Computed values

Task: estimate the DFT (r2SCAN) result for a (102)-oriented surface of MnCoAl2 intermetallic (space group No. 123).
Answer: surface energy 1.94 J/m2

Task: estimate the DFT (r2SCAN) result for Li2PtGe2 (space group I41/amd).
Answer: net magnetic moment 0.00 μB/atom